DFT results

crystal  case  functional  remark  Cl-Zn distance at the transition state (a bond that the reaction forms) [Å]  Ti-F distance at the transition state (a bond that the reaction forms) [Å]  Ti-Cl distance at the transition state (a bond that the reaction breaks) [Å]  F-Zn distance at the transition state (a bond that the reaction breaks, shorter of two) [Å]  F-Zn distance at the transition state (a bond that the reaction breaks, longer of two) [Å]  lower bound on the transition state's imaginary frequency [cm-1]
ZnF2(110) plus one ZnF2 unit  ligand transfer F* + TiCl4 → Cl* + TiFCl3, which hands Cl to the added Zn atom (originally bonded to 5 F), lateral cell area of 1.65 nm²  r2SCAN+rVV10  the saddle may be that of another motion  2.11  1.80  4.15  2.25  2.81  24